non-crystalline HfO<sub>2</sub> with 6.7 surface OH groups per square nanometer, (dimethylamino)trimethylsilane adsorbed, 1.19 nm² cell
functional: r²SCAN+rVV10
remark: one patch of a glass that a learned potential made
shortest distance from the molecule's N to the surface's Hf: 2.73 Å
maximum fractional increase in the molecule's Si-N bond length upon adsorption: 4 %
Q<sub>Bader</sub>(adsorbate): 0.02 e